{"formula": "TiNbO4", "sg": "Imm2", "case": "N substituting for O (next to 2 Nb and 1 Ti), 12.5% N", "xc": "r2SCAN meta-GGA", "lattice constant a [Å]": 3.907, "lattice constant b [Å]": 6.170, "lattice constant c [Å]": 8.944, "mean distance from the doped site to its 3 nearest neighbours [Å]": 1.960, "change in volume per atom [%]": -1.016}
{"formula": "monoclinic Hf2ZrTaSe8", "sg": "P2/m", "case": "point defect La_Hf (site 2 of 2), substituted fraction x = 1/4", "xc": "PBE+D3(BJ)", "lattice constant a [Å]": 6.460, "lattice constant b [Å]": 3.724, "lattice constant c [Å]": 12.04, "mean distance from the doped site to its 6 nearest neighbours [Å]": 2.863, "change in volume per atom [%]": 3.851}
{"formula": "trigonal Mg2VBr6", "sg": "P-31m", "case": "point defect Mn_Mg, substituted fraction x = 1/6", "xc": "GGA-PBEsol", "lattice constant a [Å]": 6.542, "lattice constant c [Å]": 5.930, "mean distance from the doped site to its 6 nearest neighbours [Å]": 2.635, "change in volume per atom [%]": -0.156}
{"formula": "GeIn2Te4", "case": "point defect I_Te (3-fold site) in a sheet, substituted fraction x = 1/16", "xc": "r2SCAN meta-GGA", "lattice constant a [Å]": 4.268, "height between the outermost atoms [Å]": 10.44, "mean distance from the doped site to its 3 nearest neighbours [Å]": 3.094, "change in area per atom [%]": 0.680}
{"formula": "ordered Sb2S1.5Te1.5", "case": "point defect Pb_Sb (site 2 of 2) in a sheet, substituted fraction x = 1/8", "xc": "GGA-PBE", "lattice constant a [Å]": 4.144, "lattice constant b [Å]": 7.196, "height between the outermost atoms [Å]": 7.270, "mean distance from the doped site to its 6 nearest neighbours [Å]": 3.114, "change in area per atom [%]": 1.773}
{"formula": "Hf3AlN", "sg": "Cmcm", "xc": "GGA-PBEsol", "lattice constant a [Å]": 3.281, "lattice constant b [Å]": 11.28, "lattice constant c [Å]": 8.812}
{"formula": "rhombohedral PbSnS2", "sg": "R-3m", "xc": "GGA-PBE", "lattice constant a [Å]": 4.192, "lattice constant c [Å]": 20.54, "density [g/cm³]": 6.216, "mean distance to the nearest neighbour [Å]": 2.948, "shortest distance between two atoms [Å]": 2.932, "measured": "PbSnS2 (teallite, Pnma): density = 6.501 g/cm³"}
{"formula": "trigonal MgZn5O6", "sg": "P3m1", "xc": "GGA-PBE", "lattice constant a [Å]": 3.272, "lattice constant c [Å]": 15.99}
{"formula": "monoclinic ScGa3Al2N6", "sg": "Cm", "xc": "r2SCAN meta-GGA", "lattice constant a [Å]": 11.70, "lattice constant b [Å]": 3.212, "lattice constant c [Å]": 7.620, "density [g/cm³]": 4.691, "mean distance to the nearest neighbour [Å]": 1.927, "β of the conventional cell [°]": 104.2}
{"formula": "Si2GeSn", "sg": "R3m", "case": "As substituting for Sn, 1 in 7", "xc": "r2SCAN meta-GGA", "lattice constant a [Å]": 4.074, "lattice constant c [Å]": 20.02, "mean distance from the doped site to its 4 nearest neighbours [Å]": 2.436, "change in volume per atom [%]": -0.939}
{"formula": "Pb4S3Se", "sg": "P4/mmm", "xc": "GGA-PBEsol", "lattice constant a [Å]": 4.209, "lattice constant c [Å]": 11.90}
{"formula": "monoclinic ordered Si0.5Ge0.5", "sg": "Cm", "case": "point defect In_Si (site 3 of 5), substituted fraction x = 1/15", "xc": "GGA-PBE", "lattice constant a [Å]": 13.26, "lattice constant b [Å]": 3.986, "lattice constant c [Å]": 9.780, "mean distance from the doped site to its 4 nearest neighbours [Å]": 2.571, "change in volume per atom [%]": 2.094}
{"formula": "Ga2SeS", "case": "sheet", "xc": "GGA-PBEsol", "lattice constant a [Å]": 3.681, "lattice constant b [Å]": 6.365, "height between the outermost atoms [Å]": 4.877}
{"formula": "hexagonal ZrSSe", "sg": "P6_3mc", "case": "point defect P_S, substituted fraction x = 1/8", "xc": "r²SCAN+D3(BJ)", "lattice constant a [Å]": 3.678, "lattice constant c [Å]": 12.44, "mean distance from the doped site to its 3 nearest neighbours [Å]": 2.493, "change in volume per atom [%]": 0.983}
{"formula": "tetragonal palladium(II) fluoride", "xc": "GGA-PBEsol", "lattice constant a [Å]": 4.842, "lattice constant c [Å]": 3.460, "density [g/cm³]": 5.912, "mean distance to the nearest neighbour [Å]": 2.097, "shortest distance between two atoms [Å]": 2.097, "measured": "a = 4.931, c = 3.367 Å (rutile), density = 5.76 g/cm³ (tetragonal, 298 K)"}
{"formula": "monoclinic Co2PtNi4", "sg": "C2/m", "xc": "GGA-PBE", "lattice constant a [Å]": 4.464, "lattice constant b [Å]": 2.577, "lattice constant c [Å]": 14.49, "density [g/cm³]": 10.97, "mean distance to the nearest neighbour [Å]": 2.484, "mean distance from Pt to its 12 nearest neighbours [Å]": 2.632}
{"formula": "ordered GeSe1.5S0.5", "case": "2D sheet", "xc": "GGA-PBE", "lattice constant a [Å]": 7.165, "mean distance to the nearest neighbour [Å]": 2.528, "height between the outermost atoms [Å]": 3.064, "mean distance from Ge to its 6 nearest neighbours [Å]": 2.548}
{"formula": "TiNbRu4Al2", "sg": "R-3m", "xc": "DFT-LDA", "lattice constant a [Å]": 4.271, "lattice constant c [Å]": 20.91}
{"formula": "rhombohedral Sc2BiAlO6", "sg": "R3", "xc": "GGA-PBE", "lattice constant a [Å]": 5.394, "lattice constant c [Å]": 14.57}
{"formula": "3C-gallium phosphide", "case": "point defect Ge_P, substituted fraction x = 1/16", "xc": "GGA-PBE", "lattice constant a [Å]": 5.526, "mean distance from the doped site to its 4 nearest neighbours [Å]": 2.431, "change in volume per atom [%]": 0.901}
{"formula": "monoclinic ordered Ge1.5Si1.5N4", "sg": "C2", "xc": "GGA-PBEsol", "lattice constant a [Å]": 9.399, "lattice constant b [Å]": 6.664, "lattice constant c [Å]": 6.601}
{"formula": "Ru2Pt", "sg": "Immm", "xc": "r2SCAN meta-GGA", "lattice constant a [Å]": 2.708, "lattice constant b [Å]": 3.796, "lattice constant c [Å]": 8.231}
{"formula": "orthorhombic TiMo2", "sg": "Fmmm", "xc": "GGA-PBE", "lattice constant a [Å]": 3.152, "lattice constant b [Å]": 4.569, "lattice constant c [Å]": 13.27, "density [g/cm³]": 8.337, "mean distance to the nearest neighbour [Å]": 2.697, "shortest distance between two atoms [Å]": 2.679}
{"formula": "A15 V3Al", "case": "point defect Ga_Al, dopant: Ga, 25%", "xc": "GGA-PBEsol", "lattice constant a [Å]": 4.758, "mean distance from the doped site to its 12 nearest neighbours [Å]": 2.667, "change in volume per atom [%]": -0.397}
{"formula": "rhombohedral silver indium telluride", "sg": "R3m", "xc": "GGA-PBE", "lattice constant a [Å]": 4.662, "lattice constant c [Å]": 22.46, "density [g/cm³]": 5.631, "mean distance to the nearest neighbour [Å]": 2.800, "shortest distance between two atoms [Å]": 2.749, "measured": "AgInTe2 (chalcopyrite, I-42d): density = 6.05 g/cm³ (298 K)"}
{"formula": "NaNbO3", "sg": "R3c", "case": "Zn substituting for Na, 25% Zn", "xc": "GGA-PBEsol", "lattice constant a [Å]": 5.408, "lattice constant c [Å]": 13.72, "mean distance from the doped site to its 6 nearest neighbours [Å]": 2.395, "change in volume per atom [%]": -2.815}
{"formula": "orthorhombic PbGe3O8", "sg": "Immm", "xc": "GGA-PBEsol", "lattice constant a [Å]": 6.044, "lattice constant b [Å]": 6.400, "lattice constant c [Å]": 6.566}
{"formula": "hexagonal TaMoCo6", "sg": "P-6m2", "case": "point defect Ni_Co (site 2 of 2), substituted fraction x = 1/18", "xc": "GGA-PBEsol", "lattice constant a [Å]": 5.067, "lattice constant c [Å]": 4.067, "mean distance from the doped site to its 12 nearest neighbours [Å]": 2.521, "change in volume per atom [%]": 0.182}
{"formula": "tetragonal ordered Mg0.5Cd0.25Zn0.25O", "sg": "P4/mmm", "xc": "GGA-PBEsol", "lattice constant a [Å]": 4.400, "lattice constant c [Å]": 4.401}
{"formula": "tetragonal ReMoO6", "sg": "P4mm", "case": "point defect Ta_Mo, substituted fraction x = 1/4", "xc": "GGA-PBEsol", "lattice constant a [Å]": 5.339, "mean distance from the doped site to its 6 nearest neighbours [Å]": 1.963}
{"formula": "trigonal Ge5Si2C", "sg": "P3m1", "xc": "GGA-PBEsol", "lattice constant a [Å]": 3.763, "lattice constant c [Å]": 12.54, "density [g/cm³]": 4.654, "mean distance to the nearest neighbour [Å]": 2.269, "shortest distance between two atoms [Å]": 2.036}
{"formula": "ZrO2", "sg": "Ccce", "case": "N substituting for O, under -3.6% of biaxial strain in the (110) plane, 12.5% N", "xc": "GGA-PBE", "lattice constant a [Å]": 4.939, "lattice constant b [Å]": 5.261, "lattice constant c [Å]": 5.090, "mean distance from the doped site to its 10 nearest neighbours [Å]": 2.427, "change in volume per atom [%]": 1.243}